Calculated properties

Within LAK, a neutral Ir interstitial in YIr6Ge3Si in P-6m2 (33-atom cell) is found to have a density of electronic states g(E) within roughly 0.4 eV on either side of the Fermi level of 0.340 states/eV per atom.
Lead substituting for vanadium (Pb_V) in tetragonal spinel MnV2O4 in I41/amd (1 in 8) was studied in DFT (PBEsol) (remark: not the ground state; doubtful: the cell isn't fully relaxed), where its density of electronic states g(E) within roughly 0.4 eV on either side of the Fermi level equals 0.668 states/eV per atom, its DOS spin polarization near EF equals 60.71 %, its total magnetization of the cell equals 32.31 μ_B and its largest single-site spin moment (m_max) equals 3.979 μ_B.